First-principles data

| crystal | system | method | remark | lowest helium ion kinetic energy that can impart the threshold recoil [eV] | lowest neon ion kinetic energy that can impart the threshold recoil [eV] | lowest argon ion kinetic energy that can impart the threshold recoil [eV] | lowest krypton ion kinetic energy that can impart the threshold recoil [eV] | lowest xenon ion kinetic energy that can impart the threshold recoil [eV] | incident e⁻ energy at the onset of ejection by direct momentum transfer [keV] |
|---|---|---|---|---|---|---|---|---|---|
| Br-modified Cu(110) (8.4 Br nm⁻² added to the bare surface) | recoil ejection of Br from the surface, outermost Br atom with 2 Br-Cu bonds to the surface, recoil along the outward surface normal, 0.72 nm² cell, 0 K | r2SCAN molecular dynamics | this method missed its lab check on differences between elements' cohesive energies; may be off, as the trajectory didn't conserve energy well; the fragment may still share charge with the slab where its flight was stopped; from the kinematics of one elastic head-on hit from behind, so not a sputtering threshold | 18.0 | 5.09 | 3.69 | 3.28 | 3.48 | 108 |
| amorphous HfO₂ initially with 6.7 OH per nm², after 3.3 per nm² of the OH were replaced with Br | recoil ejection of Hf from the surface, outward kick perpendicular to the surface on the Hf atom (5 Hf-O plus 2 Hf-Br surface bonds, 3.55 Å below the top atom), 1.19 nm² supercell at 0 K | r2SCAN molecular dynamics | not checked against measurements; may be off, as the trajectory didn't conserve energy well; it probably has to squeeze past another atom; a learned potential made the glass; from the kinematics of one elastic head-on hit from behind, so not a sputtering threshold | 249 | 58.6 | 35.8 | 24.6 | 21.9 | 918 |
| initially bare TiN(100), then modified (N replaced by 3 F: 1.4 per nm²) | recoil ejection of F from the surface, kick along the outward normal to the F atom, which has 5 F-Ti bonds to the surface and lies 2.01 Å below the highest atom, 0.71 nm² cell at 0 K | r2SCAN molecular dynamics | not checked against measurements; the fragment may still share charge with the slab where its flight was stopped; from the kinematics of one elastic head-on hit from behind, so not a sputtering threshold | 17.1 | 9.86 | 11.3 | 16.3 | 22.3 | 79.2 |